Calculated properties

According to PBEsol+D3(BJ), N2IBrCl2 in #2 (remark: doubtful: it includes the strain energy of another functional's geometry) has an energy relative to the composition-weighted average of NBrCl and NICl in their P-1 forms of 0.799 meV/atom.